Computed values

We ran AM05 on CdCaSrTeO6 [Cm] and found that its electron band mass is 0.39 m_0.
When Au2AsPSe8 [C2] is calculated with DFT (PBEsol), the electron band mass is 0.54 m_0.
When BiRuZrLi [F-43m] is calculated with TASK, the electron band mass is 0.29 m_0.
We ran MS0 on YAgSe2 [Pmm2] and found that its electron band mass is 0.67 m_0.
We ran MS0 on TaLaCa2O6 [R-3] and found that its electron band mass is 0.83 m_0.
We ran DFT (PBEsol) on ZnCu2I4 [P-42m] (remark: doubtful) and found that its electron band mass is 0.22 m_0.
When Sc8S5O7 [C2] is calculated with DFT (PBEsol), the electron band mass is 0.88 m_0.
We ran DFT (PBEsol) on AlSnRbF6 [P1] and found that its electron band mass is 1.07 m_0.
We ran DFT (r2SCAN) on Pb4CaS5 [I4/m] and found that its electron band mass is 0.27 m_0.
When InZn2AgSe4 [I-42m] is calculated with AM05, the electron band mass is 0.06 m_0.
When Al7NP3As3 [R3m] is calculated with DFT (PBEsol) (remark: doubtful: the gap is so narrow that the bands may be inverted), the electron band mass is 0.16 m_0.
We ran TASK on AgGa2S3I [Cm] and found that its electron band mass is 0.33 m_0.
We ran DFT (r2SCAN) on In3AlAsSb3 [Cm] and found that its electron band mass is 0.03 m_0.
When BeZn3Te2S2 [C2] is calculated with DFT (PBEsol), the electron band mass is 0.16 m_0.
When LaLuO3 [P-6m2] is calculated with SOGGA, the electron band mass is 0.49 m_0.
We ran DFT (r2SCAN) on GaCu2ScO4 [P-3m1] and found that its electron band mass is 0.49 m_0.
When RbRhTe2 [R-3m] is calculated with DFT (LDA), the electron band mass is 0.18 m_0.
When Cu3LiSSe [P3m1] is calculated with r²SCAN+SOC, the electron band mass is 0.25 m_0.
We ran SCAN+rVV10 on CuAu2PS4 [I-4] and found that its electron band mass is 0.13 m_0.
When Ti3HfGe2C6 [P3m1] is calculated with hybrid DFT (HSE06) (remark: doubtful), the electron band mass is 0.87 m_0.
When ZrPbK2Te4 [P2/m] is calculated with DFT (r2SCAN) (remark: doubtful), the electron band mass is 0.52 m_0.
When Li2Ga2SeTe3 [C2] is calculated with DFT (r2SCAN) (remark: doubtful), the electron band mass is 0.50 m_0.
We ran r²SCAN+D3(BJ) on Ra4AsP3H4 [R3m] and found that its electron band mass is 0.48 m_0.
We ran DFT (PBEsol) on Tl2HSBr [P4mm] and found that its electron band mass is 0.25 m_0.